Computed values

Compound	Case	Theory	Remark	Shortest distance from the molecule's N to the surface's Cu [Å]	Maximum Si-N bond elongation upon adsorption [%]	q_Bader of the adsorbed molecule [e]
clean copper (111) surface	(dimethylamino)dimethyl(octyl)silane adsorbed, 1.48 nm² surface unit cell	r2SCAN+rVV10	crowded by its periodic images	2.31	4	-0.07